Simulation summary

DFT-r2SCAN gives TaNiSi (F-43m) (-2% biaxial strain in the (001) plane) (remark: without LO-TO splitting) a highest-frequency Γ mode without LO–TO splitting of 330 cm^-1.